Calculations on the reaction SiH3CH3(g) + H* → SiH2CH3* + H2(g) (exchange with a surface group; the two bonds swap partners) at a surface Si atom on hydrogen-terminated Si(001)-2×1 surface (computational cell spanning 2.36 nm^2) with r2SCAN+rVV10 yield a ZPE correction to the activation energy relative to the adsorbed state of -0.08 eV, a ΔZPE (separated reactants → transition state) of -0.05 eV, a ΔZPE of adsorption prior to reaction of 0.03 eV and a zero-point energy correction to the reaction energy (separated reactants to separated products) of -0.12 eV.